Computed values

Ti2CaO5 [No. 55], substitutional F impurity at the O site, site 4f at 0 0.5 0.29, in the growth that favours it most | r2SCAN with HSE06 band edges (remark: further charges may be stable) | E_form at the VBM (q = +1): -3.51 eV
(100)-oriented rhenium(VI) oxytetrafluoride surface [No. 15], terminated by 2 F, with OF beneath, from the bulk band edges | HSE06 | electron affinity χ: 5.22 eV
Ti7HfBa8O24 [No. 107], neutral Ti vacancy, site 4b at 0 0.5 0.38, Ti-rich | r²SCAN | formation energy: 13.26 eV
AsS2 [No. 4], substitutional P impurity at the S site, site 2a at 0.4 0.82 0.25 | r2SCAN+rVV10 with HSE06 band edges (remark: further charges may be stable) | luminescence band width at 300 K for capture of an electron by the defect with charge 0: 0.43 eV
spinel zinc rhodium oxide, H at an interstitial site | r2SCAN with HSE06 band edges | photoluminescence linewidth at 300 K for recombination of a valence-band hole with the defect in charge state 0: 0.42 eV
Ga2CuAsTe2 [No. 119], Te-on-As antisite | r2SCAN+rVV10 with HSE06 band edges | transition level ε(+/0) measured from the VBM: 0.93 eV | transition level ε(+/0) measured down from the CBM: 0.01 eV
copper germanium sulfide [No. 44], neutral S vacancy, site 2b at 0 0.5 0.26, S-rich | r²SCAN | ΔEf without atomic relaxation: 2.76 eV | Δμ_tot: 0.0 μ_B
Sr2Ti2O5 [P4/mmm], (100) surface, ending in Ti2O3 over Sr2O2 | r²SCAN | workfunction: 2.92 eV
Ba5Ru2O9(O2) [C2/c], (001) surface, ending in half a plane of O over Ba and O, from the bulk band edges | r²SCAN | ionization potential (IP): 3.00 eV
AgSnO5P [No. 15], O vacancy, site 8f at 0.18 0.42 0.9 | DD-RSH-CAM (remark: further charges may be stable) | transition level ε(2+/0) measured from the VBM: 3.58 eV | transition level ε(2+/0) measured down from the CBM: 1.52 eV | transition level ε(0/2-) measured from the VBM: 4.63 eV | transition level ε(0/2-) measured down from the CBM: 0.47 eV
Cu2AgPS4 [No. 31] | r2SCAN with HSE06 band edges (remark: only lower bounds) | p-type pinning level above the valence band edge: -0.95 eV | n-type doping limit below the CBM: 1.46 eV
ordered ZnTe0.75Se0.25 [No. 215], substitutional Al impurity at the Zn site | r2SCAN+rVV10 with HSE06 band edges | transition level ε(+/0) measured from the VBM: 2.07 eV | transition level ε(+/0) measured down from the CBM: 0.02 eV
In4CdAs4Se [No. 160], substitutional Y impurity at the Cd site, in the growth that favours it most | r2SCAN+rVV10 with HSE06 band edges | energy of defect formation with the Fermi level at the gap centre: 0.88 eV
(100)-oriented maricite-type VMgAgO4 surface, O-terminated, with V, Ag and 3 O beneath, from the bulk band edges | HSE06 | electron affinity χ: 4.72 eV
Ag2HgGeSeS3 [Cm], Se vacancy, in the growth that favours it most | r2SCAN with HSE06 band edges (remark: further charges may be stable) | E_form at the VBM (q = +2): 0.19 eV | E_form at the VBM (q = +1): 1.03 eV | E_form at the VBM (q = 0): 1.19 eV
(11-20)-oriented Ba3CoC3N3 surface [No. 176], N-terminated, with Ba, CN and Ba beneath, from the bulk band edges | HSE06 | electron affinity χ: 0.86 eV
monoclinic hafnia [No. 14], substitutional Ca impurity at the Hf site complexed with a substitutional Sn impurity at the Hf site | PBE0 | binding energy (energy released on pairing) for (Ca_{Hf}–Sn_{Hf})′′ from Ca_{Hf}′′ + Sn_{Hf}×: 0.12 eV
HfBa2O4 [No. 139], neutral O vacancy, site 4e at 0 0 0.16, O-rich | r²SCAN | ΔEf without atomic relaxation: 6.83 eV | Δμ_tot: 0.0 μ_B
Ta2V0.333Mg0.667O6 [No. 136], disordered solid solution | r2SCAN+U | mean absolute spin magnetic moment within V atomic spheres: 2.13 μ_B
(11-1)-oriented GaCuTeS surface [No. 9], Te-terminated, with Ga beneath, from the bulk band edges | r²SCAN | electron affinity χ: 3.92 eV
(10-10)-oriented Au5Rb surface [No. 191], terminated by a half-occupied layer of RbAu, with Au beneath | r²SCAN | directionally averaged tensile surface stress: 0.8 N/m
monoclinic sulphur hexafluoride, F vacancy, site 4i at 0.07 0 0.29 | r2SCAN+rVV10 with HSE06 band edges | ZPL of the conduction-band-to-defect transition (initial charge state +1): 6.00 eV | relaxation energy for electron capture in charge state +1: 2.44 eV | mean energy of the phonons coupled to electron capture by a center of charge +1: 86 meV | lower bound on the Huang–Rhys factor S for electron capture in charge state +1: 28.4 | classical barrier for electron capture by multiphonon emission at a center of charge +1: 1.30 eV | Eem (radiative e⁻ capture, initial charge +1): 3.56 eV
perovskite calcium zirconium sulfide [No. 62], substitutional Al impurity at the Zr site, in the growth that favours it most | r2SCAN with HSE06 band edges | E_form at the VBM (q = +3): -0.45 eV | E_form at the VBM (q = +2): 0.70 eV | E_form at the VBM (q = +1): 1.21 eV | E_form at the VBM (q = -1): 1.98 eV
α-PbO2-type stannic oxide, Li at an interstitial site | r2SCAN with HSE06 band edges | transition level ε(+/0) measured from the VBM: 3.11 eV | transition level ε(+/0) measured down from the CBM: 0.02 eV